{"formula": "Ba2Si", "sg": "Pnma", "case": "for T = 600 K", "xc": "r²SCAN", "median mean free path of heat-carrying phonons [nm]": 5.8, "median group velocity vg of the heat carriers [km s⁻¹]": 1.4, "median lifetime of heat-carrying phonons [ps]": 4.1}
{"formula": "(H3O)2ZrF6", "sg": "C2/c", "case": "conduction electrons", "xc": "HSE06 with spin–orbit coupling", "remark": "The electrons are so heavy that they may hop rather than move in bands, which the calculation assumes", "thermoelectric power (TEP) at 600 K with doping of 1e+18 per cubic centimetre [uV/K]": -852, "thermoelectric power (TEP) at 600 K with doping of 1e+19 per cubic centimetre [uV/K]": -654, "thermoelectric power (TEP) at 600 K with doping of 1e+20 per cubic centimetre [uV/K]": -455, "thermoelectric power (TEP) at 600 K with doping of 1e+21 per cubic centimetre [uV/K]": -253}
{"formula": "SrMg2MoN4", "sg": "Pmn21", "xc": "r²SCAN", "highest polar LO phonon frequency [cm^-1]": 905}
{"formula": "Cu2HgSnTe3S", "sg": "Cm", "case": "conduction electrons", "xc": "HSE06 with spin–orbit coupling", "thermoelectric power (TEP) at 900 K with doping of 1e+18 per cubic centimetre [uV/K]": -133, "thermoelectric power (TEP) at 900 K with doping of 1e+19 per cubic centimetre [uV/K]": -204, "thermoelectric power (TEP) at 900 K with doping of 1e+20 per cubic centimetre [uV/K]": -116}